Calculated properties

formula; symmetry; method; result
Ni6Zn2CN; #123; r2SCAN; "states at the Fermi level per eV per atom of its element (Ni 3d) 0.69; states at the Fermi level per eV per atom of its element (Zn 3d) 0.003; states at the Fermi level per eV per atom of its element (C 2p) 0.33; states at the Fermi level per eV per atom of its element (N 2p) 0.31"
BaSr8; I4/mmm; r2SCAN; "states at the Fermi level per eV per atom of its element (Ba 5d) 0.92; states at the Fermi level per eV per atom of its element (Sr 4d) 0.57"